{"formula": "Ca3LaO4", "sg": "Pm-3m", "xc": "r2SCAN", "B_0 [GPa]": 120}
{"formula": "Cs₂SnSi₃As₆", "sg": "#15", "xc": "r2SCAN", "B_0 [GPa]": 35}
{"formula": "CdSiO₃", "sg": "#14", "xc": "r²SCAN+rVV10", "B_0 [GPa]": 123}
{"formula": "Nb2O3", "sg": "C2/c", "xc": "r2SCAN", "B_0 [GPa]": 232}
{"formula": "ZrSiSe", "sg": "#129", "xc": "r²SCAN+rVV10", "B_0 [GPa]": 107, "lab value": "bulk modulus = 80 GPa (tetragonal P4/nmm, 298 K, Birch-Murnaghan fit, B0' = 16, high-pressure synchrotron XRD)"}
{"formula": "ZnGa₆SiAs₈", "sg": "#216", "xc": "r2SCAN", "B_0 [GPa]": 72}
{"formula": "SrLaAlSiO₆", "sg": "#216", "xc": "r2SCAN", "B_0 [GPa]": 217}
{"formula": "NaTmF4", "sg": "P3", "xc": "r2SCAN", "B_0 [GPa]": 93}